Within r2SCAN, Hf substituting for Ta (site 3 of 3) in TiTaC2 (P4mm) (1 in 12) is found to have a lattice constant a of 3.122 Å, a lattice constant c of 13.21 Å, a mean distance from the doped site to its 6 nearest neighbours of 2.237 Å and a change in volume per atom of 0.553 %.
The Pb_Al defect in intermetallic FePd6Al (P4/mmm, tetragonal) (substitution level 1/4) was studied in PBEsol, where its density of states within about 0.4 eV of the Fermi level equals 0.805 states/eV per atom, its spin polarisation near the Fermi level equals -14.70 %, its net spin moment of the cell equals 17 μB and its largest spin moment on one atom equals 3.308 μB.
intermetallic CaMg5Sc4 (P4/mmm, tetragonal) was studied in r2SCAN+D3(BJ)-ATM, where its density of states within about 0.4 eV of the Fermi level equals 0.946 states/eV per atom.
The V_Mg^× defect (site 4 of 7) in intermetallic Mg14YSn (Amm2, orthorhombic) (supercell size: 32 atoms, reference: pure elements) was studied in LDA (remark: doubtful: it includes the strain energy of another functional's geometry), where its formation energy equals 1.01 eV.
Within r2SCAN, the (100) surface of WRhNi6 (I4/mmm) (7.3 Å film) (remark: doubtful) is found to have a work function of 4.79 eV.
an intermetallic Sr3Au2Sn2(001) slab (C2/m, monoclinic) (7.6 Å thick layer) was studied in r2SCAN+D3(BJ)-ATM, where its work function equals 3.22 eV.
intermetallic Ba6Mg2In (Fmmm, orthorhombic) was studied in BEEF-vdW, where its density of states within about 0.4 eV of the Fermi level equals 1.103 states/eV per atom.
Within r2SCAN+SOC, the (11-20) surface of Ru2PtAg (R3m) (6.8 Å film) is found to have a density of states within about 0.2 eV of the Fermi level of 1.081 states/eV per atom.
Within r2SCAN, a (100)-oriented surface of tantalum vanadium silicide Ta2VSi2 (P4/mbm, tetragonal) (6.4 Å thick layer) is found to have a work function of 4.42 eV.
The Ag_Pd defect in strontium palladium silicide SrPdSi (P213, cubic) (substitution level 1/16) was studied in PBEsol, where its density of states within about 0.4 eV of the Fermi level equals 0.332 states/eV per atom.
Within TM, Cs substituting for Rb (next to 1 S and 5 Se) in Rb2Sb2SSe3 (P1) (1 in 8) is found to have a calculated widest gap near the Fermi level of 1.555 eV and a calculated gap between filled and empty levels of 1.555 eV.
Within LDA, an intermetallic VIr3In2(110) slab (P4/mmm, tetragonal) (6.2 Å thick layer) (remark: doubtful: it includes the strain energy of another functional's geometry) is found to have a surface energy of 2.25 J/m².
Within PET-MAD-S 1.6+D3(BJ) (machine-learned potential), the V_Hg^× defect (site 4 of 4) in CdHg4As2I4 (P21, monoclinic) (supercell size: 44 atoms, reference: pure elements) is found to have a formation energy of 1.60 eV.
Within r2SCAN, an intermetallic TiNb(001) slab (P4/nmm, tetragonal) (12.9 Å thick layer) is found to have a work function of 3.34 eV.
A film with its surfaces parallel to the (101) planes of intermetallic Mg3AuAg2 (~9 Å thick ({310} of the parent cubic lattice)) was studied in HSE06, where its density of states within about 0.2 eV of the Fermi level equals 0.318 states/eV per atom.
Within HSE12, CuAlSeTe (Cc) is found to have a calculated band gap of 2.51 eV.
Within TM, intermetallic Ni2CuAl2 (P3m1, trigonal) is found to have a density of states within about 0.2 eV of the Fermi level of 0.518 states/eV per atom.
Within HSE06, intermetallic MoW3Rh8 (Cm, monoclinic) is found to have a calculated band gap of 0.00 eV.
Lu substituting for Pb in rock-salt PbSe (Fm-3m) (25% Lu) was studied in HSE06, where its calculated widest gap near the Fermi level equals 0.878 eV and its calculated gap between filled and empty levels equals 0.000 eV. When undoped PbSe (NaCl type, Fm-3m) is measured, the band gap is 0.26 eV (at L).
Within HSE06, ScGeTaO6 (P42nm, tetragonal) is found to have a lattice constant a of 4.644 Å, a lattice constant c of 9.121 Å, a density of 6.660 g/cm³, a mean distance to the nearest neighbour of 1.924 Å and a shortest distance between two atoms of 1.888 Å.
Ni2Sn3 (R-3c) was studied in r2SCAN (remark: without LO-TO splitting), where its highest zone-center phonon equals 237 cm⁻¹.
Pt substituting for Pd in Ca3Pd4Al4 (I-42m) (1 in 12) was studied in PBEsol, where its substitution energy equals -0.55 eV.
Within LDA, the P_Se defect (site 3 of 3) in WSe6ICl6 (P-1, triclinic) (substitution level 1/12) (remark: doubtful: it includes the strain energy of another functional's geometry) is found to have a substitution energy of 0.51 eV.
The (100) surface of Ca2PdH4 (I4/mmm) (8.8 Å film) was studied in r2SCAN, where its surface energy equals 1.02 J/m².